DFT results

Compound & System & Method & Remark & Bader charge of the attacked As [e] & Bader charge of the leaving As [e] \\
\hline
As$_2$Se$_3$ glass & reaction As-As + HF → As-F + H-As of one molecule with one As-As bond, at one 2.57 Å bond picked for a low transition state, with the attacked As bonded to 2 Se and 1 As, and the leaving As to 2 Se and 1 As at angles of 93° and 104° to the bond, before the molecule comes & r2SCAN+rVV10 & a learned potential made the glass & 0.37 & 0.36 \\